{"compound": "Ag2HgGeSe2S2", "space_group": "P1", "method": "DD-RSH-CAM with spin-orbit coupling", "calculated excess of the least direct gap over the band gap by DD-RSH-CAM [eV]": 0.00}
{"compound": "TcAl2", "space_group": "Immm", "method": "DFT-r2SCAN", "calculated band gap [eV]": 0.00}